Computed values

- WSeTe, Bi substituting for W in a sheet, 1 in 12: WC electron affinity 4.78 eV
- monoclinic SiGeO4 [No. 4]: PBEsol formation energy -2.17 eV/atom
- antifluorite Mg2Si, neutral V_Si center, 24-atom supercell: r²SCAN mean outward shift of the defect site's first shell of neighbours -0.031 Å, largest shift of a host atom 0.031 Å
- trigonal GaAlNAs [No. 156]: PBE lattice constant a 3.605 Å, lattice constant c 12.02 Å
- trigonal ScAl3O6 [No. 164], neutral Sc_Al center (5-fold site), 40-atom supercell: PBEsol mean outward shift of the defect site's first shell of neighbours 0.123 Å, largest shift of a host atom 0.132 Å
- Zn3Hg3S4Se2 [P1]: PBE0 computed band gap 1.88 eV
- HfNCl [R-3m]: PBE+D3(BJ) computed band gap 2.18 eV; vs observed: band gap = 3.5 eV (β, indirect, approximate)
- rock-salt PbTe [Fm-3m], (001) surface, 16.1 Å film: WC electron affinity 3.85 eV; vs observed: PbTe (cubic, Fm-3m): electron affinity = 4.6 eV (298 K)
- rhombohedral Rb2PtCl3Br3 [No. 160]: PBE (remark: doubtful) hole mass (harmonic mean over directions) 1.531 m_e
- hexagonal-diamond Ge, (11-20) surface, H-capped slab of thickness 6.0 Å: SevenNet-l3i5+D3(BJ) (machine-learned potential) surface energy relative to the bulk and H2 molecules 0.596 J/m²
- orthorhombic La3Si2N3O4 [No. 71], F_O center (next to 5 La and 1 Si), 25% F doping: PBE lattice constant a 3.561 Å, lattice constant b 3.861 Å, lattice constant c 21.93 Å, mean distance from the doped site to its 6 nearest neighbours 2.700 Å, change in volume per atom 4.213 %
- triclinic SnGeSb4Te8 [No. 2], neutral Sb_Te center (site 1 of 4), relative to the pure elements, supercell of 28 atoms: optB86b-vdW (remark: doubtful: it includes the strain energy of another functional's geometry) formation energy -0.20 eV
- tetragonal KNaH2 [No. 123], (110) surface, 7.7 Å thick film: optB88-vdW surface energy 0.21 J/m2
- galena (PbS) [No. 225], neutral S_Pb center, 32-atom supercell: PBEsol largest spin moment on one atom 0.393 μB
- Ba2SrTi3O9 [P3m1], Fe substituting for Ti (site 3 of 3), 1 in 6: PBE lattice constant a 5.683 Å, lattice constant c 7.013 Å, mean distance from the doped site to its 3 nearest neighbours 1.869 Å, change in volume per atom -0.338 %
- epsilon-Ag3Sn, (100) surface, 4.8 Å thick film: AM05 (remark: doubtful: it includes the strain energy of another functional's geometry) surface energy 0.84 J/m2
- InGaPSb [P3m1], Cd substituting for In, 1 in 9: LDA density of states within about 0.4 eV of the Fermi level 0.180 states/eV per atom
- Ge2Si [C2/c], (001) surface, 9.7 Å film, hydrogen-capped: HSE06@PBE computed smallest direct gap 1.586 eV
- orthorhombic TlSbSn2O6 [No. 38], (010) surface, 8.6 Å thick film: optB88-vdW electron affinity 3.88 eV
- CsCl-type TaW, (110) surface, 9.2 Å thick film: r²SCAN density of states within about 0.2 eV of the Fermi level 0.807 states/eV per atom
- SnSiC2 [P-4m2]: GW (G0W0@PBEsol) computed band gap 1.74 eV
- orthorhombic SnGeO4 [No. 65]: PBE formation energy -1.58 eV/atom
- θ-Al2Cu [I4/mcm], neutral Al vacancy, 24-atom cell, Al-rich: rSCAN (remark: doubtful: it includes the strain energy of another functional's geometry) formation energy 1.35 eV
- tetragonal Cs2BrI [No. 123], (110) surface, 12.4 Å thick film: PBE (remark: doubtful: it includes the strain energy of another functional's geometry) surface energy 0.12 J/m2
- 1T-HfSe2, Cl_Se center, sublattice concentration 1/18: PET-OMAD-S (machine-learned potential) (remark: doubtful: it includes the strain energy of another functional's geometry) substitution energy -0.70 eV
- Ca2Mg4AsBi3 [P3m1]: PET-OMat-S (machine-learned potential) shear modulus (Hill average) 22.70 GPa, Young's modulus (Hill average) 56.92 GPa, elastic constant C11 70.00 GPa, elastic constant C12 27.63 GPa, elastic constant C13 22.66 GPa, elastic constant C33 62.04 GPa
- monoclinic Pd3PtGe4 [No. 6]: SevenNet-l3i5 (machine-learned potential) shear modulus (Hill average) 23.85 GPa, Young's modulus (Hill average) 66.90 GPa, highest zone-centre vibration of the computed cell 205.8 cm⁻¹, energy of mixing from PtGe and PdGe in the Pnma structure -6.919 meV/atom, Poisson's ratio (Hill average) 0.403, longitudinal speed of sound in a polycrystal 3.837 km/s
- marcasite-type FeP2, (010) surface, 16.9 Å thick film: r²SCAN (remark: doubtful) electron affinity 5.21 eV
- SnSSe [P3m1], neutral Se vacancy (site 1 of 4), 36-atom cell, from the pure elements: PBE+D3(BJ) formation energy 1.30 eV
- trigonal WMo3SSe7 [No. 156], neutral Cu_i center, 36-atom supercell: rev-vdW-DF2 largest shift of a host atom 0.155 Å
- Li2PtH4 [I4/mmm], neutral Li vacancy, 28-atom cell: PBEsol (remark: doubtful) net spin moment of the cell 0.000 μB, largest spin moment on one atom 0.000 μB
- monoclinic Ir2PdNiSi4 [No. 6]: PBE volume 14.1 Å³/atom